[LDA] coherent rutile TiO₂/GeO₂ multilayer with periodic (001) stacking, 1 and 3 cation planes in turn, stress-free, space group Cmmm, the ideal rutile cell's axes a ≤ b (remark: not checked against measurements): lattice parameter along the a axis = 4.426 Å, b lattice parameter = 4.426 Å, c-axis lattice constant = 2.887 Å, cell volume per formula unit = 28.29 Å3, maximum angular distortion of the unit cell from 90° = 0.3 °
[r2SCAN + T-matrix and Boltzmann transport] monoclinic Ga₂O₃, substitutional Pt on the Ga site (Pt_Ga), octahedral Ga site, +1 charge state, free-carrier scattering neglected, defect concentration 1×10²⁰ cm⁻³, directionally averaged (remark: this method missed its lab check on dopants that give free carriers; the defect's scattering is probably a little low; probably a little high, from the phonon mesh): κ_L reduction at 300 K = 11 %, defect contribution to the thermal resistivity at 300 K = 6.9 m K/kW
[HSE06] Si, substitutional Nb atom (Nb_Si), charge 0, spin 1/2, about D2d symmetry, nucleus: Nb with 4 Si at 2.51 to 2.52 Å, part of the defect and with the most spin: N↑ − N↓ in the atom's Voronoi cell = 0.828 electrons, net s-electron spin within the atom's projector augmented-wave sphere = 0.009 electrons, p-orbital spin population in the atom's PAW sphere = 0.002 electrons, d-orbital spin population in the atom's PAW sphere = 0.653 electrons
[r2SCAN+rVV10] α-cristobalite SiO2(101) with 4.9 single silanols per nm², gain peak (mostly the C-C stretch of CH3 bonded to C) in the infrared difference spectrum (after less before, reacting groups only, field normal to the surface, 20 cm-1 line width) of the step O-H* + Hf(NEtMe)4 → O-Hf(NEtMe)3* + HNEtMe, 1.6 nm² cell (remark: not checked against measurements; the product may have lower forms): increase in I_IR per cell, reported as one line of the same peak amplitude = 60 km/mol
[r2SCAN+rVV10//rev-vdW-DF2] bond scission of adsorbed CH₃CH₂CHC that gives CH₃CHCHC* and H* on iridium (111) (remark: the same calculation in rev-vdW-DF2 missed its lab check): E_a from the adsorbed reactant = 0.73 eV
[LAK + Boltzmann transport with a constant mean free path] perovskite Ti₃AlC, DFT-r2SCAN optimised crystal structure (remark: the same calculation in r2SCAN missed its lab check; the lattice has imaginary phonons at 295 K in one or more functionals): normal Hall coefficient at 295 K (low field, negative for n-type conduction) = 2.29 ×10⁻¹⁰ m³/C
[CCSD(T)//ωB97X-D3(BJ)] dissociative electron attachment to gas-phase CH₂ClCH₂Cl giving CH₂ClCH₂⁻ (a weakly bound complex of fragments) + Cl, parent molecule: 1,2-dichloroethane (remark: not checked against measurements): thermodynamic threshold energy at 0 K = 0.53 eV
[optB88-vdW//rev-vdW-DF2] Al(N(CH₃)₂)Cl* → Al(N(CH₃)₂)* + Cl* on the Al/Ni-terminated NiAl(110) surface (remark: the same calculation in rev-vdW-DF2 missed its lab check): E_a from the adsorbed reactant = 1.04 eV